Computed values

AuF6K (R-3), element: K by PBEsol, harmonic => PBEsol frequency of the lowest zone-center optical mode (imaginary given as negative) 62 cm^-1, highest zone-centre vibrational frequency in PBEsol neglecting LO–TO splitting 614 cm^-1, PBEsol frequency of the softest cell-doubling mode (negative values denote imaginary modes) 25 cm^-1, most negative phonon frequency (PBEsol, 0 if no imaginary modes) 0 cm^-1, PBEsol highest phonon frequency ω_max 647 cm^-1, average phonon frequency (PBEsol) 263 cm^-1
P4PdPt (P2_1/c) by PBEsol, harmonic => PBEsol frequency of the lowest zone-center optical mode (imaginary given as negative) 124 cm^-1, highest zone-centre vibrational frequency in PBEsol neglecting LO–TO splitting 490 cm^-1, PBEsol frequency of the softest cell-doubling mode (negative values denote imaginary modes) 84 cm^-1, most negative phonon frequency (PBEsol, 0 if no imaginary modes) 0 cm^-1, PBEsol highest phonon frequency ω_max 507 cm^-1, average phonon frequency (PBEsol) 293 cm^-1
PtIn (P6/mmm) by PBEsol, harmonic => PBEsol frequency of the lowest zone-center optical mode (imaginary given as negative) 51 cm^-1, highest zone-centre vibrational frequency in PBEsol neglecting LO–TO splitting 197 cm^-1, PBEsol frequency of the softest cell-doubling mode (negative values denote imaginary modes) 41 cm^-1, most negative phonon frequency (PBEsol, 0 if no imaginary modes) 0 cm^-1, PBEsol highest phonon frequency ω_max 223 cm^-1, average phonon frequency (PBEsol) 114 cm^-1
GaN4SbZn2 (I-4), element: Sb by PBEsol, harmonic => PBEsol frequency of the lowest zone-center optical mode (imaginary given as negative) 150 cm^-1, highest zone-centre vibrational frequency in PBEsol neglecting LO–TO splitting 674 cm^-1, PBEsol frequency of the softest cell-doubling mode (negative values denote imaginary modes) 99 cm^-1, most negative phonon frequency (PBEsol, 0 if no imaginary modes) 0 cm^-1, PBEsol highest phonon frequency ω_max 707 cm^-1, average phonon frequency (PBEsol) 370 cm^-1
PtGeSe (Pca21), element: Ge by PBEsol, harmonic => PBEsol frequency of the lowest zone-center optical mode (imaginary given as negative) 98 cm^-1, highest zone-centre vibrational frequency in PBEsol neglecting LO–TO splitting 257 cm^-1, PBEsol frequency of the softest cell-doubling mode (negative values denote imaginary modes) 60 cm^-1, most negative phonon frequency (PBEsol, 0 if no imaginary modes) 0 cm^-1, PBEsol highest phonon frequency ω_max 272 cm^-1, average phonon frequency (PBEsol) 177 cm^-1
AlInZnZr (Pmmm), element: Zr by PBEsol, harmonic => PBEsol frequency of the lowest zone-center optical mode (imaginary given as negative) 124 cm^-1, highest zone-centre vibrational frequency in PBEsol neglecting LO–TO splitting 304 cm^-1, PBEsol frequency of the softest cell-doubling mode (negative values denote imaginary modes) 46 cm^-1, most negative phonon frequency (PBEsol, 0 if no imaginary modes) 0 cm^-1, PBEsol highest phonon frequency ω_max 316 cm^-1, average phonon frequency (PBEsol) 168 cm^-1
GeRu (Pm-3m), element: Ge by PBEsol, harmonic => PBEsol frequency of the lowest zone-center optical mode (imaginary given as negative) 169 cm^-1, highest zone-centre vibrational frequency in PBEsol neglecting LO–TO splitting 169 cm^-1, PBEsol frequency of the softest cell-doubling mode (negative values denote imaginary modes) 114 cm^-1, most negative phonon frequency (PBEsol, 0 if no imaginary modes) 0 cm^-1, PBEsol highest phonon frequency ω_max 286 cm^-1, average phonon frequency (PBEsol) 179 cm^-1
BGeY (I4_1md), element: Ge by PBEsol, harmonic => PBEsol frequency of the lowest zone-center optical mode (imaginary given as negative) 128 cm^-1, highest zone-centre vibrational frequency in PBEsol neglecting LO–TO splitting 595 cm^-1, PBEsol frequency of the softest cell-doubling mode (negative values denote imaginary modes) 77 cm^-1, most negative phonon frequency (PBEsol, 0 if no imaginary modes) 0 cm^-1, PBEsol highest phonon frequency ω_max 595 cm^-1, average phonon frequency (PBEsol) 274 cm^-1
CuKLa2S3Te (Cmcm), element: K by PBEsol, harmonic => PBEsol frequency of the lowest zone-center optical mode (imaginary given as negative) 31 cm^-1, highest zone-centre vibrational frequency in PBEsol neglecting LO–TO splitting 326 cm^-1, PBEsol frequency of the softest cell-doubling mode (negative values denote imaginary modes) 21 cm^-1, most negative phonon frequency (PBEsol, 0 if no imaginary modes) 0 cm^-1, PBEsol highest phonon frequency ω_max 334 cm^-1, average phonon frequency (PBEsol) 143 cm^-1
Ga2In2Sr (I4/mmm), element: Sr by PBEsol, harmonic => PBEsol frequency of the lowest zone-center optical mode (imaginary given as negative) 39 cm^-1, highest zone-centre vibrational frequency in PBEsol neglecting LO–TO splitting 233 cm^-1, PBEsol frequency of the softest cell-doubling mode (negative values denote imaginary modes) 43 cm^-1, most negative phonon frequency (PBEsol, 0 if no imaginary modes) 0 cm^-1, PBEsol highest phonon frequency ω_max 233 cm^-1, average phonon frequency (PBEsol) 108 cm^-1
NTi, element: N by PBEsol, harmonic => PBEsol frequency of the lowest zone-center optical mode (imaginary given as negative) 535 cm^-1, highest zone-centre vibrational frequency in PBEsol neglecting LO–TO splitting 535 cm^-1, PBEsol frequency of the softest cell-doubling mode (negative values denote imaginary modes) 198 cm^-1, most negative phonon frequency (PBEsol, 0 if no imaginary modes) 0 cm^-1, PBEsol highest phonon frequency ω_max 606 cm^-1, average phonon frequency (PBEsol) 400 cm^-1
AlLiO2 (I4_1/amd) by PBEsol, harmonic => PBEsol frequency of the lowest zone-center optical mode (imaginary given as negative) 185 cm^-1, highest zone-centre vibrational frequency in PBEsol neglecting LO–TO splitting 630 cm^-1, PBEsol frequency of the softest cell-doubling mode (negative values denote imaginary modes) 172 cm^-1, most negative phonon frequency (PBEsol, 0 if no imaginary modes) 0 cm^-1, PBEsol highest phonon frequency ω_max 831 cm^-1, average phonon frequency (PBEsol) 456 cm^-1
half-Heusler GeIrNb (F-43m), element: Ge by PBEsol, harmonic => PBEsol frequency of the lowest zone-center optical mode (imaginary given as negative) 200 cm^-1, highest zone-centre vibrational frequency in PBEsol neglecting LO–TO splitting 221 cm^-1, PBEsol frequency of the softest cell-doubling mode (negative values denote imaginary modes) 98 cm^-1, most negative phonon frequency (PBEsol, 0 if no imaginary modes) 0 cm^-1, PBEsol highest phonon frequency ω_max 270 cm^-1, average phonon frequency (PBEsol) 184 cm^-1
CaGeMg4Si2 (P4/mmm), element: Ca by PBEsol, harmonic => PBEsol frequency of the lowest zone-center optical mode (imaginary given as negative) 71 cm^-1, highest zone-centre vibrational frequency in PBEsol neglecting LO–TO splitting 428 cm^-1, PBEsol frequency of the softest cell-doubling mode (negative values denote imaginary modes) 25 cm^-1, most negative phonon frequency (PBEsol, 0 if no imaginary modes) 0 cm^-1, PBEsol highest phonon frequency ω_max 428 cm^-1, average phonon frequency (PBEsol) 201 cm^-1
ordered Cs1.5K0.5Te (Cmcm), element: Cs by PBEsol, harmonic => PBEsol frequency of the lowest zone-center optical mode (imaginary given as negative) -11 cm^-1, highest zone-centre vibrational frequency in PBEsol neglecting LO–TO splitting 164 cm^-1, PBEsol frequency of the softest cell-doubling mode (negative values denote imaginary modes) -4 cm^-1, most negative phonon frequency (PBEsol, 0 if no imaginary modes) -11 cm^-1, PBEsol highest phonon frequency ω_max 172 cm^-1
Ag3YZn2 (P6/mmm), element: Y by PBEsol, harmonic => PBEsol frequency of the lowest zone-center optical mode (imaginary given as negative) 27 cm^-1, highest zone-centre vibrational frequency in PBEsol neglecting LO–TO splitting 233 cm^-1, PBEsol frequency of the softest cell-doubling mode (negative values denote imaginary modes) -28 cm^-1, most negative phonon frequency (PBEsol, 0 if no imaginary modes) -28 cm^-1, PBEsol highest phonon frequency ω_max 262 cm^-1
Ni2P2Sc (I4/mmm) by PBEsol, harmonic => PBEsol frequency of the lowest zone-center optical mode (imaginary given as negative) 151 cm^-1, highest zone-centre vibrational frequency in PBEsol neglecting LO–TO splitting 496 cm^-1, PBEsol frequency of the softest cell-doubling mode (negative values denote imaginary modes) 95 cm^-1, most negative phonon frequency (PBEsol, 0 if no imaginary modes) 0 cm^-1, PBEsol highest phonon frequency ω_max 496 cm^-1, average phonon frequency (PBEsol) 249 cm^-1
LuOF (R-3m) by PBEsol, harmonic => PBEsol frequency of the lowest zone-center optical mode (imaginary given as negative) 98 cm^-1, highest zone-centre vibrational frequency in PBEsol neglecting LO–TO splitting 488 cm^-1, PBEsol frequency of the softest cell-doubling mode (negative values denote imaginary modes) 56 cm^-1, most negative phonon frequency (PBEsol, 0 if no imaginary modes) 0 cm^-1, PBEsol highest phonon frequency ω_max 577 cm^-1, average phonon frequency (PBEsol) 287 cm^-1
layered double perovskite BaCo2O6Sm by PBEsol, harmonic => PBEsol frequency of the lowest zone-center optical mode (imaginary given as negative) 30 cm^-1, highest zone-centre vibrational frequency in PBEsol neglecting LO–TO splitting 582 cm^-1, PBEsol frequency of the softest cell-doubling mode (negative values denote imaginary modes) -124 cm^-1, most negative phonon frequency (PBEsol, 0 if no imaginary modes) -124 cm^-1, PBEsol highest phonon frequency ω_max 599 cm^-1
Ir2SSe2Sn (Pm), element: Sn by PBEsol, harmonic => PBEsol frequency of the lowest zone-center optical mode (imaginary given as negative) 93 cm^-1, highest zone-centre vibrational frequency in PBEsol neglecting LO–TO splitting 335 cm^-1, PBEsol frequency of the softest cell-doubling mode (negative values denote imaginary modes) 57 cm^-1, most negative phonon frequency (PBEsol, 0 if no imaginary modes) 0 cm^-1, PBEsol highest phonon frequency ω_max 341 cm^-1, average phonon frequency (PBEsol) 189 cm^-1
CNTi2 (R-3m) by PBEsol, harmonic => PBEsol frequency of the lowest zone-center optical mode (imaginary given as negative) 234 cm^-1, highest zone-centre vibrational frequency in PBEsol neglecting LO–TO splitting 712 cm^-1, PBEsol frequency of the softest cell-doubling mode (negative values denote imaginary modes) 162 cm^-1, most negative phonon frequency (PBEsol, 0 if no imaginary modes) 0 cm^-1, PBEsol highest phonon frequency ω_max 712 cm^-1, average phonon frequency (PBEsol) 428 cm^-1
BLi3N2 (C2/m) by PBEsol, harmonic => PBEsol frequency of the lowest zone-center optical mode (imaginary given as negative) 94 cm^-1, highest zone-centre vibrational frequency in PBEsol neglecting LO–TO splitting 1697 cm^-1, PBEsol frequency of the softest cell-doubling mode (negative values denote imaginary modes) -78 cm^-1, most negative phonon frequency (PBEsol, 0 if no imaginary modes) -78 cm^-1, PBEsol highest phonon frequency ω_max 1801 cm^-1
YbNiGeF (P4/nmm) by PBEsol, harmonic => PBEsol frequency of the lowest zone-center optical mode (imaginary given as negative) 77 cm^-1, highest zone-centre vibrational frequency in PBEsol neglecting LO–TO splitting 302 cm^-1, PBEsol frequency of the softest cell-doubling mode (negative values denote imaginary modes) 49 cm^-1, most negative phonon frequency (PBEsol, 0 if no imaginary modes) 0 cm^-1, PBEsol highest phonon frequency ω_max 308 cm^-1, average phonon frequency (PBEsol) 175 cm^-1
Li2ScCuSb2 (P3m1), element: Sb by PBEsol, harmonic => PBEsol frequency of the lowest zone-center optical mode (imaginary given as negative) 87 cm^-1, highest zone-centre vibrational frequency in PBEsol neglecting LO–TO splitting 438 cm^-1, PBEsol frequency of the softest cell-doubling mode (negative values denote imaginary modes) 53 cm^-1, most negative phonon frequency (PBEsol, 0 if no imaginary modes) 0 cm^-1, PBEsol highest phonon frequency ω_max 450 cm^-1, average phonon frequency (PBEsol) 197 cm^-1
Ag5InLi2 (I4/mmm) by PBEsol, harmonic => PBEsol frequency of the lowest zone-center optical mode (imaginary given as negative) 50 cm^-1, highest zone-centre vibrational frequency in PBEsol neglecting LO–TO splitting 364 cm^-1, PBEsol frequency of the softest cell-doubling mode (negative values denote imaginary modes) 50 cm^-1, most negative phonon frequency (PBEsol, 0 if no imaginary modes) 0 cm^-1, PBEsol highest phonon frequency ω_max 369 cm^-1, average phonon frequency (PBEsol) 157 cm^-1
IrSnTh (P-62m), element: Sn by PBEsol, harmonic => PBEsol frequency of the lowest zone-center optical mode (imaginary given as negative) 76 cm^-1, highest zone-centre vibrational frequency in PBEsol neglecting LO–TO splitting 185 cm^-1, PBEsol frequency of the softest cell-doubling mode (negative values denote imaginary modes) 52 cm^-1, most negative phonon frequency (PBEsol, 0 if no imaginary modes) 0 cm^-1, PBEsol highest phonon frequency ω_max 193 cm^-1, average phonon frequency (PBEsol) 112 cm^-1
Al2BaF8 (C2/m) by PBEsol, harmonic => PBEsol frequency of the lowest zone-center optical mode (imaginary given as negative) -23 cm^-1, highest zone-centre vibrational frequency in PBEsol neglecting LO–TO splitting 655 cm^-1, PBEsol frequency of the softest cell-doubling mode (negative values denote imaginary modes) -34 cm^-1, most negative phonon frequency (PBEsol, 0 if no imaginary modes) -34 cm^-1, PBEsol highest phonon frequency ω_max 757 cm^-1
B2KRh2 (I4/mmm), element: K by PBEsol, harmonic => PBEsol frequency of the lowest zone-center optical mode (imaginary given as negative) 78 cm^-1, highest zone-centre vibrational frequency in PBEsol neglecting LO–TO splitting 562 cm^-1, PBEsol frequency of the softest cell-doubling mode (negative values denote imaginary modes) 30 cm^-1, most negative phonon frequency (PBEsol, 0 if no imaginary modes) 0 cm^-1, PBEsol highest phonon frequency ω_max 714 cm^-1, average phonon frequency (PBEsol) 302 cm^-1
GeP3 (R-3m) by PBEsol, harmonic => PBEsol frequency of the lowest zone-center optical mode (imaginary given as negative) 101 cm^-1, highest zone-centre vibrational frequency in PBEsol neglecting LO–TO splitting 388 cm^-1, PBEsol frequency of the softest cell-doubling mode (negative values denote imaginary modes) 76 cm^-1, most negative phonon frequency (PBEsol, 0 if no imaginary modes) 0 cm^-1, PBEsol highest phonon frequency ω_max 417 cm^-1, average phonon frequency (PBEsol) 240 cm^-1
kesterite-type Cu2GeS4Zn by PBEsol, harmonic => PBEsol frequency of the lowest zone-center optical mode (imaginary given as negative) 81 cm^-1, highest zone-centre vibrational frequency in PBEsol neglecting LO–TO splitting 363 cm^-1, PBEsol frequency of the softest cell-doubling mode (negative values denote imaginary modes) 66 cm^-1, most negative phonon frequency (PBEsol, 0 if no imaginary modes) 0 cm^-1, PBEsol highest phonon frequency ω_max 381 cm^-1, average phonon frequency (PBEsol) 214 cm^-1
Al2LiNi (Fm-3m), element: Li by PBEsol, harmonic => PBEsol frequency of the lowest zone-center optical mode (imaginary given as negative) 221 cm^-1, highest zone-centre vibrational frequency in PBEsol neglecting LO–TO splitting 486 cm^-1, PBEsol frequency of the softest cell-doubling mode (negative values denote imaginary modes) 137 cm^-1, most negative phonon frequency (PBEsol, 0 if no imaginary modes) 0 cm^-1, PBEsol highest phonon frequency ω_max 511 cm^-1, average phonon frequency (PBEsol) 288 cm^-1
AgPd3Sr2 (P6_3/mmc) by PBEsol, harmonic => PBEsol frequency of the lowest zone-center optical mode (imaginary given as negative) 57 cm^-1, highest zone-centre vibrational frequency in PBEsol neglecting LO–TO splitting 196 cm^-1, PBEsol frequency of the softest cell-doubling mode (negative values denote imaginary modes) 30 cm^-1, most negative phonon frequency (PBEsol, 0 if no imaginary modes) 0 cm^-1, PBEsol highest phonon frequency ω_max 196 cm^-1, average phonon frequency (PBEsol) 112 cm^-1